With time-dependent LDA, we obtain for B₁₂Li₅Si₂ [P2₁/m] a main EELS peak energy (TDDFT) of 18.8 eV.
With time-dependent r2SCAN, we obtain for Be₂C₂Si [P-4m2] a main EELS peak energy (TDDFT) of 23.0 eV.
With time-dependent r2SCAN, we obtain for antifluorite Mg₂Si a main EELS peak energy (TDDFT) of 13.2 eV.
Calculations on BCTc₈ [P-6m2] with time-dependent r2SCAN yield a main EELS peak energy (TDDFT) of 28.5 eV.